{"compound": "TiSnSe4", "space_group": "Imma", "system": "(110) surface, 10.4 Å film", "method": "PBEsol", "ionisation energy [eV]": 5.73}
{"compound": "H2CdO2", "space_group": "P-3m1", "system": "sheet, 3 layers", "method": "r2SCAN+D3(BJ)", "ionisation energy [eV]": 4.50}
{"compound": "(010)-oriented In2GaAlAs3P surface", "space_group": "#8", "system": "10.3 Å slab", "method": "PBE", "ionisation energy [eV]": 4.97}
{"compound": "w-BN", "space_group": "P63mc", "system": "(10-10) surface, 4.4 Å film", "method": "LDA", "ionisation energy [eV]": 6.06}
{"compound": "(11-20)-oriented ordered Cs0.5Na0.5Cl surface", "space_group": "#166", "system": "11.1 Å slab", "method": "PBEsol+D3(BJ)", "ionisation energy [eV]": 5.62}
{"compound": "(001)-oriented ordered Ge0.5Si0.5O2 surface", "space_group": "#113", "system": "16.7 Å slab", "method": "LDA", "ionisation energy [eV]": 6.48}
{"compound": "(10-10)-oriented InN surface", "system": "9.3 Å slab", "method": "PBE", "ionisation energy [eV]": 5.11}
{"compound": "(001)-oriented ordered Hf0.5Zr0.5O2 surface", "space_group": "#4", "system": "10.5 Å slab", "method": "AM05", "ionisation energy [eV]": 3.50}